Q: What does HSE06 give for SrIrPdO6 in P312?
A: The calculated VBM–CBM gap is 1.55 eV.

Task: estimate the PET-OMAD-S (machine-learned potential) result for TiVCSi in P-3m1.
Answer: elastic constant C44 171.0 GPa, isotropic Poisson ratio (VRH) 0.219, longitudinal sound velocity v_l (polycrystalline) 8.443 km/s, v_t (polycrystal) 5.062 km/s and θ_D^el 732.5 K

Task: estimate the EAM (force field) result for Ta7Pt6 in R-3m.
Answer: elastic constant C44 31.71 GPa, isotropic Poisson ratio (VRH) 0.391, longitudinal sound velocity v_l (polycrystalline) 3.621 km/s, v_t (polycrystal) 1.535 km/s and θ_D^el 199.6 K

Task: estimate the r2SCAN-L result for Si2GeSn in P2/m (+1% biaxial strain in the (010) plane).
Answer: strain energy per atom 2.129 meV/atom and average in-plane stress (σ_xx + σ_yy)/2 (tensile > 0) 1.467 GPa

Q: What does HSE06 give for ZrNi2Si2 in I4/mmm (+2% biaxial strain in the (001) plane)?
A: The D(E) averaged from about 0.2 eV below to about 0.2 eV above E_F is 0.343 states/eV per atom, the strain energy per atom is 6.932 meV/atom and the average in-plane stress (σ_xx + σ_yy)/2 (tensile > 0) is 3.996 GPa.

Q: What does AM05 give for Pb3SnCd2Te6 in P3m1?
A: The D(E) averaged from about 0.4 eV below to about 0.4 eV above E_F is 0.120 states/eV per atom.

Task: estimate the PBEsol result for MnPd2PtNi4 in P4/mmm.
Answer: magnetization M 0.85 μB per atom

Q: What does rev-vdW-DF2 give for TaNbPt in Fmmm?
A: The D(E) averaged from about 0.2 eV below to about 0.2 eV above E_F is 0.872 states/eV per atom.